## TiSn3O8 (Immm), F on O's site, site 8m at 0.24 0 0.19
r²SCAN with HSE06 band edges results
remark: further charges may be stable
emission bandwidth at room temperature for hole capture by a center of charge 0: 0.61 eV

## CdZn4Se5 (I-4m2), interstitial Se
r²SCAN with HSE06 band edges results
PL FWHM (300 K, electron capture, initial charge +1): 0.26 eV

## majindeite (Mg2Mo3O8), Mo-on-Mg antisite defect, site 2b at 1/3 2/3 0.44
r²SCAN with HSE06 band edges results
remark: further charges may be stable
PL FWHM (300 K, electron capture, initial charge +2): 0.36 eV

## tetragonal aluminium tantalate (I4_1md), Cl incorporated on the O sublattice, site 8b at 0 0.2 0.25
r²SCAN with HSE06 band edges results
remark: further charges may be stable
emission bandwidth at room temperature for hole capture by a center of charge 0: 0.67 eV